Within DFT-PBEsol, Ba₂SeTe(112̄0) surface (R3̄m, no. 166) (14.3 Å thick layer) is found to have a surface formation energy of 0.59 J m-2.